According to AM05, C$_2$GaNb$_3$ (P6$_3$/mmc) has a mean density of states in a window of roughly ±0.4 eV centred on E$_F$ of 0.311 states/eV per atom. At the DFT-LDA level, Mo2Re2S7Se (P3m1) (at 2 GPa) shows a mean density of states in a window of roughly ±0.4 eV centred on E$_F$ of 0.496 states/eV per atom. According to HSE06+D3(BJ), Mo$_2$S$_8$TaW (P3m1) has a mean density of states in a window of roughly ±0.4 eV centred on E$_F$ of 0.149 states/eV per atom. According to GGA-PBEsol, Pd8SbP2 (C2/m) (+0.75% biaxial strain in the (100) plane) has a mean density of states in a window of roughly ±0.4 eV centred on E$_F$ of 0.390 states/eV per atom, a strain energy E$_s$ of 1.422 meV/atom and an average of the two in-plane principal stresses (tension taken as positive) of 1.952 GPa. According to r²SCAN, Cu$_9$Mn$_2$Sb (P4/mmm) (at 3 GPa) has a mean density of states in a window of roughly ±0.4 eV centred on E$_F$ of 0.340 states/eV per atom, a spin polarization P close to the Fermi level of -27.43 % and a maximum spin magnetic moment on a single atom of 3.948 Bohr magnetons. At the r²SCAN level, LaFe2Si2N (Cmmm) (remark: not the ground state) shows a mean density of states in a window of roughly ±0.4 eV centred on E$_F$ of 0.604 states/eV per atom and a maximum spin magnetic moment on a single atom of 2.143 Bohr magnetons. At the HSE06+D3(BJ) level, ZrNbSn2Se8 (Pm) shows a mean density of states in a window of roughly ±0.4 eV centred on E$_F$ of 0.165 states/eV per atom. According to DFT-LDA, Co$_8$TaW$_3$ (P$\bar{4}$m2) has a mean density of states in a window of roughly ±0.4 eV centred on E$_F$ of 1.673 states/eV per atom and a maximum spin magnetic moment on a single atom of 0.002 Bohr magnetons.